According to r2SCAN+rVV10, CoTeSe₂ (space group P2₁/m) has an elastic constant (C44) of 14.4 GPa, an elastic constant (C55) of 14.0 GPa, an elastic constant (C66) of 7.1 GPa, an elastic constant (C15) of -1.6 GPa, an elastic constant (C25) of -3.2 GPa and an elastic constant (C35) of -10.8 GPa. According to r2SCAN+rVV10, Cs2RhNp2Se6 (space group P-1) has a field gradient Vzz (Cs) of -13.5 ×10²¹ V/m², a field gradient's asymmetry (Cs) of 0.20, a quadrupole coupling size (Cs) of 1.12 MHz, a highest NQR line (Cs) of 0.239 MHz, a field gradient Vzz (Rh) of -2.42 ×10²¹ V/m² and a field gradient's asymmetry (Rh) of 0.22.